DFT results

r2SCAN run on Ag5Cl4F (I4/mmm), biaxially strained by +2.4% in the (001) plane, cell otherwise fixed finished: calculated minimum vertical band gap = 1.582 eV
PBEsol run on Ga3InPSb3 (Amm2) finished: lowest q = 0 optical phonon frequency ν_opt (minus sign if imaginary) = 41.25 cm-1, optical reflectivity at a wavelength of 589 nm = 43.48 %, index of refraction at 589 nm = 4.201, index of refraction at 193 nm = 0.749, optical constant k at λ = 193 nm = 2.261